1. AlN (space group P6_3mc), (10-10) cleavage through a layer of substitutional Y on Al sites, wurtzite structure, 1.62 Y per nm² or 1 per 4 primitive cells of the plane, neutral cell, cut between atomic planes 1.79 Å apart, with Al and N outermost on both sides: r2SCAN+rVV10 on r2SCAN geometries (remark: not checked against measurements; may depend on the slab's thickness) relaxed ΔW_sep per Y atom (bulk-to-surface E_seg, negative if embrittling) -2.24 eV, relative change in relaxed cleavage energy compared with the pristine crystal -11.1 %, relaxed W_sep (total for the two surfaces) 4.66 J/m^2